Calculated properties

Cd2SnZn2Te5 in Cm, monoclinic, ordering with Cm symmetry, 53% of pairs unlike
functional: WC
remark: doubtful: it includes the strain energy of another functional's geometry
E_f: -0.20 eV per atom

Ge3Nb3N4O6 in Amm2, orthorhombic
functional: SevenNet-0 (machine-learned potential)
E_f: -1.23 eV per atom

Cs2TlBr3 in Immm, orthorhombic
functional: PBEsol
E_f: -1.56 eV per atom

Ir2Co8CuNi in C2
functional: PET-OMat-S (machine-learned potential)
E_f: 0.05 eV per atom

Ru4IrCu3Al8 in Amm2, orthorhombic
functional: PET-OMat-S (machine-learned potential)
E_f: -0.58 eV per atom

CaPtN in P42/mmc, tetragonal
functional: r2SCAN
E_f: -0.87 eV per atom

SrPdP2O6 in R3, rhombohedral
functional: PBEsol
E_f: -1.91 eV per atom

RhNiCu5 in Cm, monoclinic
functional: PBEsol
E_f: 0.05 eV per atom

K2Li2HfS4 in C2/m
functional: r2SCAN
E_f: -1.68 eV per atom

GaAl2C in P63/mmc, hexagonal
functional: rMS-RPBEl
E_f: -0.06 eV per atom

IrCuO4 in I41md, tetragonal
functional: r2SCAN
E_f: -0.74 eV per atom

TiSn3S7Te in P3m1, trigonal
functional: rev-vdW-DF2
E_f: -0.64 eV per atom

MoFe2AuN in P4/mmm, tetragonal
functional: mBEEF
E_f: -0.09 eV per atom

Rh4NiCu in P3m1, trigonal
functional: TM
E_f: 0.09 eV per atom

WIr2Co in Ama2
functional: SevenNet-0 (machine-learned potential)
E_f: -0.26 eV per atom

La4In5S13 in Pbam
functional: PBEsol
E_f: -1.34 eV per atom

Ti4RuAu in P4/mmm, tetragonal
functional: SevenNet-0 (machine-learned potential)
E_f: -0.49 eV per atom

Hf3WSi2C6 in P3m1
functional: PBEsol
E_f: 0.10 eV per atom

MgAg2SiOSe3 in Cm, monoclinic
functional: HSE06
E_f: -0.89 eV per atom

Ba3PdO4 in R-3c
functional: PBEsol
E_f: -2.02 eV per atom

Bi2SbS2 in C2/m, monoclinic
functional: r2SCAN
E_f: -0.25 eV per atom

CsSc5S8 in C2/m, monoclinic
functional: PBEsol
E_f: -1.96 eV per atom

C14H24Pb2 in C2/m, monoclinic
functional: LDA
remark: doubtful: it includes the strain energy of another functional's geometry
E_f: 0.09 eV per atom

Ta2Mn3Au in P63/mmc, hexagonal
functional: r2SCAN
E_f: 0.11 eV per atom